With r2SCAN meta-GGA, we obtain for RuSbAs [Pmn2$_1$] (at 300 kelvin) a lattice thermal conductivity within one 100 nm grain (a) of 17 W/(m K), a lattice thermal conductivity within one 100 nm grain (b) of 12 W/(m K) and a lattice thermal conductivity within one 100 nm grain (c) of 13 W/(m K).
With r2SCAN meta-GGA, we obtain for CuBSe$_2$ [Pna2$_1$] (at 300 kelvin) a lattice thermal conductivity within one 100 nm grain (a) of 2.9 W/(m K), a lattice thermal conductivity within one 100 nm grain (b) of 2.7 W/(m K) and a lattice thermal conductivity within one 100 nm grain (c) of 3.2 W/(m K).
Calculations on Ag$_2$BeSiSe$_4$ [I-4] (at 300 kelvin) with r2SCAN meta-GGA yield a lattice thermal conductivity within one 100 nm grain (a) of 0.75 W/(m K), a lattice thermal conductivity within one 100 nm grain (b) of 0.75 W/(m K) and a lattice thermal conductivity within one 100 nm grain (c) of 0.58 W/(m K).
With r2SCAN meta-GGA, we obtain for ZnRu$_2$O$_6$ [P321] (at 600 kelvin) a lattice thermal conductivity within one 100 nm grain (a) of 3.6 W/(m K), a lattice thermal conductivity within one 100 nm grain (b) of 3.6 W/(m K) and a lattice thermal conductivity within one 100 nm grain (c) of 4.3 W/(m K).
With r2SCAN meta-GGA, we obtain for Nd$_3$UO$_6$Cl$_3$ [P6$_3$/m] (at 300 kelvin) a lattice thermal conductivity within one 100 nm grain (a) of 0.88 W/(m K), a lattice thermal conductivity within one 100 nm grain (b) of 0.88 W/(m K) and a lattice thermal conductivity within one 100 nm grain (c) of 2.1 W/(m K).
With r2SCAN meta-GGA, we obtain for ZnPt$_3$O$_6$ [Cmmm] (at 300 kelvin) a lattice thermal conductivity within one 100 nm grain (a) of 8.9 W/(m K), a lattice thermal conductivity within one 100 nm grain (b) of 8.0 W/(m K) and a lattice thermal conductivity within one 100 nm grain (c) of 15 W/(m K).
With r2SCAN+U, we obtain for Cu$_2$NiO$_2$ [C2/c] (at 300 kelvin) a lattice thermal conductivity within one 100 nm grain (a) of 3.4 W/(m K), a lattice thermal conductivity within one 100 nm grain (b) of 2.4 W/(m K) and a lattice thermal conductivity within one 100 nm grain (c) of 5.2 W/(m K).
With r2SCAN meta-GGA, we obtain for Ba$_3$Cu$_2$RuO$_9$ [P-3m1] (at 300 kelvin) (remark: metallic, and in good metals electrons carry most of the heat; the lattice part leaves out scattering by electrons, so may be too high) a lattice thermal conductivity within one 100 nm grain (a) of 1.9 W/(m K), a lattice thermal conductivity within one 100 nm grain (b) of 1.9 W/(m K) and a lattice thermal conductivity within one 100 nm grain (c) of 1.8 W/(m K).